Simulation summary

Task: estimate the derived from diffusion Monte Carlo on cohesion (with LDA's fixed nodes) and from the RPA on formation and cohesion (on r2SCAN's orbitals) result for SbAsSe3 [Pnma, orthorhombic].
Answer: shortfall of the RPA's cohesive energy 0.05 eV per atom

Task: estimate the derived from diffusion Monte Carlo on cohesion (with LDA's fixed nodes) and from the RPA on formation and cohesion (on r2SCAN's orbitals) result for LiPN2 [I-42d].
Answer: shortfall of the RPA's cohesive energy 0.19 eV per atom